Computed values

compound, case, theory, remark, lattice parameter a [Å], c [Å]
"ZnO:Mg (50 cat%), layered hexagonal structure with the layers fixed flat", "wz (0001) in-plane lattice, ε∥ = 0%, 1 SQS, Zn₂₄Mg₂₄O₄₈", PBEsol, not checked against measurements, 3.255, 4.634